Simulation summary

MACE-MPA-0 (machine-learned potential) predicts that Ag₂CuSn [Fm3̄m] (remark: without LO-TO splitting) has a highest zone-center phonon frequency of 139 cm-1.